Computed values

| compound | symmetry | functional | calculated energy band gap [eV] |
|---|---|---|---|
| SrZn2O3 | Cmc21 | r2SCAN0 | 4.3 |